First-principles data

Task: estimate the PET-OMat-S (machine-learned potential) result for FeNi₃B₂ (Fmm2) (remark: not the ground state).
Answer: minimum optical phonon frequency ω_min at the Γ point (imaginary modes negative) 99.21 cm^-1

Task: estimate the rSCAN result for Ni₂InSn (Cmcm).
Answer: computed electronic band gap 0.00 eV

Task: estimate the GGA-PBEsol result for ordered Cd₀.₂₅Zn₀.₇₅S₀.₅Se₀.₅ (P3m1).
Answer: elastic-constant Debye temperature T_D 270.6 K

Q: What does PET-OMat-S (machine-learned potential) give for Ni₂Ga₂Sn (P-3m1)?
A: The bulk modulus is 106 GPa.

Task: estimate the r2SCAN meta-GGA result for CaPdAl₆ (P4/mmm) (-1.6% equibiaxial strain in (001)).
Answer: electronic density of states near the Fermi level (within about 0.2 eV) 0.276 states/eV per atom and average in-plane stress (σ_xx + σ_yy)/2 (tensile > 0) -1.612 GPa

Q: What does GGA-PBEsol give for Sc₂SnTe₄ (Cmmm)?
A: The bulk modulus is 47 GPa.

Task: estimate the GGA-PBEsol result for CdSiF6 (R-3).
Answer: computed direct band gap 5.232 eV

Task: estimate the PET-OMAD-S (machine-learned potential) result for ordered PbHg₂Se₁.₅S₁.₅ (P1).
Answer: E_form -0.23 eV atom⁻¹

Task: estimate the DFT-LDA result for Cu₂PbTe₃ (Imm2).
Answer: minimum optical phonon frequency ω_min at the Γ point (imaginary modes negative) 39.12 cm^-1

Task: estimate the HISS result for LaYV₂O₈ (I-4) (-2% equibiaxial strain in (100)).
Answer: computed electronic band gap 5.07 eV

Task: estimate the HSE06 hybrid DFT result for ordered Ba₀.₅Sr₀.₅O₂ (Cmmm) (-0.5% equibiaxial strain in (100)).
Answer: computed direct band gap 4.208 eV

Q: What does HSE06+D3 give for CO₂ (P4₂/mnm) (under an applied pressure of 2 GPa)?
A: The computed direct band gap is 9.038 eV.

Q: What does DFT-LDA give for YPd₂In (Fm-3m)?
A: The computed electronic band gap is 0.00 eV.

Task: estimate the DFT-LDA result for BaCaZn2Ag2 (P-3m1).
Answer: volume 23.1 Å^3/atom

Q: What does r2SCAN meta-GGA give for HfZrNiSi3 (Amm2) (on the lattice of HfTiNiSi3)?
A: The electronic density of states near the Fermi level (within about 0.2 eV) is 0.506 states/eV per atom.

Task: estimate the r2SCAN meta-GGA result for SrZn2F6 (P-31m) (+2% uniaxial strain along [1-100], other dimensions held).
Answer: ε(0) 7.5